First-principles data

r²SCAN+U predicts that FePO4 (space group C2221) has an average voltage vs. Li down to 1.5 V of 2.70 V, a gravimetric Li capacity (1.5 V lower cut-off) of 533 mAh/g, a relative volume change upon reaction with lithium down to 1.5 V of -5 % and a share of the capacity that could be charge-compensated by complete reduction of iron of 100 %.